r2SCAN predicts that tetragonal Sc2HfSi (space group P42/n) (remark: the magnetic order is undecided) has a magnetic moment per atom of 0.07 μ_B/atom.
r2SCAN gives cubic Li2Rh (space group Fm-3m) a volume per atom of 15.8 A^3/atom.
r²SCAN+rVV10 predicts that monoclinic Cu2TaO4 (space group P21/c) has a ΔE_f of -1.85 eV atom⁻¹.
r2SCAN predicts that trigonal Mg3W7N12 (space group P-31m) has a theoretical band gap E_g of 0.00 eV.
r2SCAN gives rhombohedral CoFe2GeTe2 (space group R3m) a volume per atom of 20.5 A^3/atom.
r²SCAN+U gives natisite-type Li2VSiO5 a density ρ of 3.21 g/cm³ and an energy above the convex hull of competing phases of -5 meV atom⁻¹.
r2SCAN gives SrTiO (space group Ibam) a ΔE_f of -1.92 eV atom⁻¹.
r²SCAN+rVV10 predicts that rhombohedral Sc3RhO6 (space group R-3) has a ΔE_f of -3.17 eV atom⁻¹.